Calculated properties

PBE0 run on tetragonal ordered AlSb₀.₅As₀.₅ in P4̄m2, No. 115 (remark: doubtful: it includes the strain energy of another functional's geometry) finished: ΔE_mix vs. F4̄3m AlAs and F4̄3m AlSb = 37.95 meV atom⁻¹